DFT results

TASK gives V on Si's site with added H near the interface of nitrided SiO2 on the polar faces of 4H-SiC (3.1 Å from interface 1 into the 4H-SiC, Si-face (0001) 4H-SiC in contact with nitrided SiO2) (remark: one site in one model; not checked against measurements) a +2/+1 CTL referenced to the 4H-SiC VBM of 0.61 eV, a +1/0 CTL referenced to the 4H-SiC VBM of 1.10 eV, a 0/-1 CTL referenced to the 4H-SiC VBM of 1.87 eV and a -1/-2 CTL referenced to the 4H-SiC VBM of 2.18 eV.